Simulation summary

Q: What does r2SCAN+rVV10 give for NaSbTe2 (space group Fd-3m, #227)?
A: The ρ is 5.37 g/cm3 and the cohesive energy per atom is 2.76 eV atom⁻¹.
Experiment gives NaSbTe2 (cubic, Fm-3m) a density of 5.24 g/cm³ (X-ray density, metastable, quenched).

Q: What does r2SCAN meta-GGA give for Ba4Ga10Sn13 (space group I-43m, #217)?
A: The ρ is 6.00 g/cm3, the ΔE vs. competing phases is -4 meV atom⁻¹, the cohesive energy per atom is 3.26 eV atom⁻¹ and the DOS at the Fermi level is 0.48 per eV per atom.

Q: What does perturbation theory (r2SCAN) give for YAgMgTe3 (space group R3m, #160) (temperature: 600, bands: hse06, carriers: electrons, doping: 19)?
A: The electronic relative permittivity ε_el provided to AMSET is 7.2.

Task: estimate the Boltzmann equation in PET-MAD, on a structure that the potential relaxed and DFT didn't result for RuIrSb5Te (space group C2/m, #12) (temperature: 300, grain: 50).
Answer: mean relative phonon linewidth at 300 K (BTE, machine-learning potential) 0.35 %, MLIP-BTE fraction of phonon thermal conductivity arising from intermode tunneling at 300 K 0.72 %, 4-phonon scattering normalised by total scattering for heat-transporting modes at 300 K (phonon Boltzmann equation, MLFF) 3.3 % and cutoff MFP giving half of the total lattice thermal conductivity at 300 K by the BTE with a machine-learned force field 204.8 nm

Task: estimate the r2SCAN+DMFT at 600 K with a fixed double counting result for Mn2FeB4 (space group Immm, #71) (double counting: fixed, bands: r2scan, kelvin: 600, wavelength: 5000).
Answer: calculated paramagnetic-state gap in the dynamical mean-field theory calculation of optical properties 0.0 eV, DMFT reflectance at 5000 nm 84 %, α(5000 nm) from DMFT 29.3 per μm, DMFT optical conductivity integrated up to 0.5 eV, normalized to the band-structure value 79 %, solar absorptance α_s of a planar surface (DMFT) 45 % and DMFT-calculated visible light transmission (VLT) through a 10 nm metal layer 30 %

Task: estimate the r2SCAN+rVV10 result for Ge(SeO3)2 (space group P-3, #147).
Answer: ω_max(Γ) without LO-TO splitting 903 cm⁻¹, frequency of the most intense Raman mode in the 120–400 cm⁻¹ range 375 cm⁻¹, scattering efficiency S of the strongest band at Raman shifts from 120 to 400 cm⁻¹ 357.5 10⁻⁹ per cm and steradian, area of the most intense Raman band in the 120–400 cm⁻¹ range as a percentage of the full-spectrum area 38 % and combined scattering efficiency of all Raman peaks from 120 to 400 cm⁻¹ (longitudinal optical phonons omitted) 556.7 10⁻⁹ per cm and steradian

Q: What does r2SCAN meta-GGA give for Sc3Ti4Ge2N10 (space group P-3m1, #164)?
A: The atomic volume is 11 Å3/atom.

Q: What does r2SCAN meta-GGA give for lithium ozonide (space group Imm2, #44)?
A: The ρ is 2.33 g/cm3, the ΔE vs. competing phases is 123 meV atom⁻¹ and the cohesive energy per atom is 3.16 eV atom⁻¹.

Task: estimate the r2SCAN+rVV10 result for the (2 1 0) Ba2HfTaO6 surface (space group Fm-3m, #225).
Answer: work function φ 2.0 eV

Q: What does r2SCAN meta-GGA give for DyTa7O19 (space group P-6c2, #188)?
A: The atomic volume is 12 Å3/atom.

Task: estimate the r2SCAN meta-GGA result for the (3 2 0) ordered Mg0.5Zn0.5Te surface (space group Pna21, #33).
Answer: surface energy σ 0.3 J m-2

Q: What does r2SCAN+rVV10 give for InSnGeAs (space group R3m) (temperature: 300) (remark: without scattering by electrons)?
A: The r2SCAN-BTE phonon thermal conductivity at 300 K, maximised over all directions is 24.36 W m-1 K-1, the isotopically pure average lattice thermal conductivity at 300 K (r2SCAN, BTE) is 24.92 W m-1 K-1, the a-axis lattice thermal conductivity at 300 K (r2SCAN, phonon BTE) is 23.98 W m-1 K-1, the component of the lattice thermal conductivity tensor along b at 300 K (DFT-r2SCAN, BTE) is 23.98 W m-1 K-1 and the lattice thermal conductivity along [001] at 300 K obtained by solving the BTE with r2SCAN force constants is 24.36 W m-1 K-1.